DFT results

crystal & space group & method & remark & result \\
\hline
Ca3MgAs2N6 & P1 & r²SCAN & doubtful & hole mass (harmonic mean over directions) 3.317 m_e \\
Cs2AuSb & Cmcm & LAK & - & hole mass (harmonic mean over directions) 1.264 m_e \\
Li2SrPbSb2 & P-3m1 & r2SCAN+D3(BJ) & - & hole mass (harmonic mean over directions) 0.251 m_e; median energy of the optical transitions 2.213 eV \\
ordered IrSbTe0.25Se0.75 & R3 & mBEEF & - & hole mass (harmonic mean over directions) 0.339 m_e \\
MgAl2Se4 & Cccm & BLYP & doubtful & hole mass (harmonic mean over directions) 0.944 m_e \\
Ni2Ge3O8 & C2/m & SOGGA & doubtful & hole mass (harmonic mean over directions) 1.973 m_e \\
BaCaLaNbO6 & Cm & r2SCAN+D3(BJ)-ATM & doubtful & hole mass (harmonic mean over directions) 1.492 m_e \\
Sn4SSe7 & P3m1 & r²SCAN & - & hole mass (harmonic mean over directions) 0.555 m_e \\
CuScCl4 & I-4 & GGA-PBEsol & doubtful: two programs disagree under PBEsol & hole mass (harmonic mean over directions) 9.018 m_e; Poisson's ratio (Hill average) 0.192 \\
ordered Zn0.5Cd0.5S0.25Te0.75 & C2 & GGA-PBEsol & - & hole mass (harmonic mean over directions) 0.177 m_e; shear modulus (Hill average) 19.65 GPa; Young's modulus (Hill average) 52.17 GPa; highest zone-centre vibration of the computed cell 287.3 cm⁻¹; energy of mixing from Zn4STe3 and Cd4STe3 in the I-42m structure 2.811 meV/atom; Poisson's ratio (Hill average) 0.327 \\
MgCdSnS3 & P3m1 & GGA-PBEsol & - & hole mass (harmonic mean over directions) 0.526 m_e; shear modulus (Hill average) 33.42 GPa; Young's modulus (Hill average) 87.17 GPa; elastic constant C11 116.3 GPa; elastic constant C12 49.37 GPa \\
Li6TePo2 & Immm & GGA-PBEsol & - & hole mass (harmonic mean over directions) 0.374 m_e; shear modulus (Hill average) 16.57 GPa; Young's modulus (Hill average) 40.71 GPa; highest zone-centre vibration of the computed cell 349.2 cm⁻¹; Poisson's ratio (Hill average) 0.229; longitudinal speed of sound in a polycrystal 3.209 km/s \\
Ac4N2Se2O & Cm & HSE & doubtful & hole mass (harmonic mean over directions) 0.859 m_e \\
MgCd3SeS3 & R3m & LMBJ & - & hole mass (harmonic mean over directions) 0.621 m_e \\
Sr2Hf2ZrO8 & C2/m & GGA-PBEsol & - & hole mass (harmonic mean over directions) 2.411 m_e; shear modulus (Hill average) 49.55 GPa; Young's modulus (Hill average) 130.2 GPa; highest zone-centre vibration of the computed cell 641.9 cm⁻¹; energy of mixing from Sr2Hf3O8 and Sr2Zr3O8 in the C2/m structure 2.256 meV/atom; Poisson's ratio (Hill average) 0.314 \\
In3P2As & Imm2 & r²SCAN & - & hole mass (harmonic mean over directions) 0.130 m_e; shear modulus (Hill average) 32.77 GPa; Young's modulus (Hill average) 84.02 GPa; Poisson's ratio (Hill average) 0.282; Vickers hardness (empirical estimate) 4.948 GPa \\
ScAsO3 & R3m & SCAN & - & hole mass (harmonic mean over directions) 1.844 m_e \\
RuBiSe & P21/c & GGA-PBEsol & - & hole mass (harmonic mean over directions) 0.532 m_e; shear modulus (Hill average) 73.24 GPa; Young's modulus (Hill average) 183.4 GPa; Poisson's ratio (Hill average) 0.252; longitudinal speed of sound in a polycrystal 4.610 km/s \\
LaAgSe2 & P2/m & r²SCAN & - & hole mass (harmonic mean over directions) 0.502 m_e \\
CaPbSe2 & R-3m & r²SCAN & - & hole mass (harmonic mean over directions) 0.305 m_e \\
HfSnPtSeS5 & P1 & vdW-DF-cx & doubtful & hole mass (harmonic mean over directions) 1.195 m_e \\
Ca2ScBiO6 & R-3 & GGA-PBEsol & doubtful & hole mass (harmonic mean over directions) 1.404 m_e \\
Mg2CdZnSe2S2 & Amm2 & r²SCAN & - & hole mass (harmonic mean over directions) 0.491 m_e; highest zone-centre vibration of the computed cell 349.7 cm⁻¹; energy of mixing from Mg2CdZnSe4 and Mg2CdZnS4 in the Amm2 structure 8.010 meV/atom \\
Ga2Al2N3P & Cmm2 & DFT-LDA & doubtful: the gap is so narrow that the bands may be inverted & hole mass (harmonic mean over directions) 0.344 m_e \\